[BEEF-vdW] monoclinic C4 Hf4 N1 Zr4 [C2/m] (remark: doubtful: the average over energy may be far from the value at the Fermi level itself, and can even change the other way): density of states within about 0.4 eV of the Fermi energy = 0.374 states/eV per atom
[hybrid DFT (HSE06)] rhombohedral Al2 Ga3 P2 Sb3 [R3m] (remark: doubtful: the average over energy may be far from the value at the Fermi level itself, and can even change the other way): density of states within about 0.4 eV of the Fermi energy = 0.018 states/eV per atom
[DFT (r2SCAN)] 1T-CrTe2, neutral Te vacancy, calculated in a cell of 27 atoms: density of states within about 0.4 eV of the Fermi energy = 0.463 states/eV per atom, spin polarization near EF = 33.80 %, total spin magnetic moment of the cell = 23.67 Bohr magnetons, maximum local spin moment = 3.237 Bohr magnetons
[MS0] trigonal S2 Se2 Ta1 W1 [P3m1], Mo at the W position, 1 of 4 replaced: density of states within about 0.4 eV of the Fermi energy = 0.352 states/eV per atom
[HSE03] tetragonal Al5 Cu1 Ta2 [P4/mmm], neutral Cu vacancy, calculated in a cell of 32 atoms: density of states within about 0.4 eV of the Fermi energy = 0.423 states/eV per atom
[DFT (r2SCAN)] tetragonal B1 Ir4 Mg2 Sc2 [I4/mmm], Sn at the Mg position, 1 of 8 replaced: density of states within about 0.4 eV of the Fermi energy = 0.273 states/eV per atom
[HSEsol] tetragonal Au2 Pt1 Y1 [I-4m2], neutral Au vacancy (site 2 of 2), calculated in a cell of 36 atoms: density of states within about 0.4 eV of the Fermi energy = 0.282 states/eV per atom
[DFT (PBEsol)] triclinic Ag3 Ni4 Ru1 [P1]: density of states within about 0.4 eV of the Fermi energy = 1.348 states/eV per atom, spin polarization near EF = -40.82 %, maximum local spin moment = 0.639 Bohr magnetons
[hybrid DFT (HSE06)] trigonal Pd2 Pt1 Sn3 Y3 [P31m], neutral Pt antisite on the Pd site, calculated in a cell of 27 atoms: density of states within about 0.4 eV of the Fermi energy = 0.290 states/eV per atom
[DFT (PBEsol)] orthorhombic Ag1 Mg2 Y1 [Cmcm], neutral Mg vacancy, calculated in a cell of 32 atoms: density of states within about 0.4 eV of the Fermi energy = 0.661 states/eV per atom
[hybrid DFT (HSE06)] Zr2TaAu2 [I4/mmm]: density of states within about 0.4 eV of the Fermi energy = 0.718 states/eV per atom
[DFT-LDA] Cs2TaBrI5 [I4mm], Se substituting for Br, 1 in 4: density of states within about 0.4 eV of the Fermi energy = 0.648 states/eV per atom
[r²SCAN+rVV10] orthorhombic Ge2 In1 Sr5 [Fmmm]: density of states within about 0.4 eV of the Fermi energy = 0.716 states/eV per atom
[WC] hexagonal Co3 Mo1 Ru3 W1 [P-6m2]: density of states within about 0.4 eV of the Fermi energy = 0.956 states/eV per atom
[DFT-LDA] α-MoB2, neutral C in an interstitial position, calculated in a cell of 24 atoms: density of states within about 0.4 eV of the Fermi energy = 0.352 states/eV per atom
[LAK] tetragonal Ir1 Pb4 [P4/nbm]: density of states within about 0.4 eV of the Fermi energy = 0.536 states/eV per atom
[mBEEF] orthorhombic Hf2 Mo1 Pt1 Si2 [Pmc2_1], Ge at the Si position (site 1 of 2), 1 of 8 replaced: density of states within about 0.4 eV of the Fermi energy = 0.581 states/eV per atom
[HISS] La2Rh4AlGe3 [P-4m2], neutral Rh vacancy (site 3 of 3), 30-atom cell: density of states within about 0.4 eV of the Fermi energy = 0.423 states/eV per atom
[hybrid DFT (HSE06)] monoclinic Hf1 N4 Ti3 [C2/m]: density of states within about 0.4 eV of the Fermi energy = 0.333 states/eV per atom
[r²SCAN+SOC] TaNb2WP4 [Pmm2], neutral N interstitial, 32-atom cell (remark: doubtful: the average over energy may be far from the value at the Fermi level itself, and can even change the other way): density of states within about 0.4 eV of the Fermi energy = 0.318 states/eV per atom
[SCAN+rVV10] CaRh3Ga2 [P6/mmm], neutral H interstitial, 36-atom cell: density of states within about 0.4 eV of the Fermi energy = 0.520 states/eV per atom
[DFT (PBEsol)] tetragonal Li1 Zr3 [I4/mmm], W at the Li position, 1 of 8 replaced: density of states within about 0.4 eV of the Fermi energy = 1.068 states/eV per atom
[DFT (PBEsol)] triclinic Au1 Bi1 Cu5 Sn5 [P1], neutral Sn vacancy (site 1 of 5), calculated in a cell of 24 atoms: density of states within about 0.4 eV of the Fermi energy = 0.377 states/eV per atom
[vdW-DF3-opt2] cubic Ba3 Bi1 O1 [Pm-3m], In at the Bi position, 1 of 8 replaced (remark: doubtful): density of states within about 0.4 eV of the Fermi energy = 0.556 states/eV per atom
[DFT (PBEsol)] tetragonal Pt5 Ru3 [P4/mmm], Ag at the Ru position (site 2 of 2), 16.7% Ag-doped: density of states within about 0.4 eV of the Fermi energy = 1.278 states/eV per atom
[DFT (PBEsol)] tetragonal Ge1 Mo2 Si7 W2 [P4mm], neutral Ge vacancy, calculated in a cell of 48 atoms: density of states within about 0.4 eV of the Fermi energy = 0.254 states/eV per atom
[HSE03] rhombohedral Al1 Pt3 Sc2 [R-3m]: density of states within about 0.4 eV of the Fermi energy = 0.411 states/eV per atom
[hybrid DFT (HSE06)] tetragonal Al4 Pt1 Rh3 [P4/mmm], neutral Pt antisite on the Al site (next to 8 Rh), calculated in a cell of 32 atoms: density of states within about 0.4 eV of the Fermi energy = 0.287 states/eV per atom
[DFT (r2SCAN)] Ni12ZnSb3 [P4/mmm]: density of states within about 0.4 eV of the Fermi energy = 0.730 states/eV per atom
[hybrid DFT (HSE06)] Rb4Fe2S5 [P-1] (remark: not the ground state): density of states within about 0.4 eV of the Fermi energy = 0.138 states/eV per atom, spin polarization near EF = 94.78 %, maximum local spin moment = 3.554 Bohr magnetons
[DFT (r2SCAN)] Na2RuF6 [P-31m], neutral Na vacancy, 27-atom cell: density of states within about 0.4 eV of the Fermi energy = 0.201 states/eV per atom, spin polarization near EF = -100 %, total spin magnetic moment of the cell = 7 Bohr magnetons, maximum local spin moment = 1.494 Bohr magnetons
[DFT (PBEsol)] tetragonal Mg1 Sn2 Y1 [I-42m], neutral native Mg interstitial, calculated in a cell of 32 atoms: density of states within about 0.4 eV of the Fermi energy = 0.311 states/eV per atom